Computed values

compound & symmetry & functional & mean Bader charge on hafnium atoms [e] & mean Bader charge on cobalt atoms [e] & mean Bader charge on phosphorus atoms [e] \\
\hline
Hf2CoP & P21/m & r²SCAN & 1.54 & -1.44 & -1.64 \\